Computed values

AgCuAl2O4 (space group P-6m2)
functional: r2SCAN+rVV10
density: 5.79 g/cm³
energy above competing phases: 32 meV/atom
cohesive energy: 5.55 eV/atom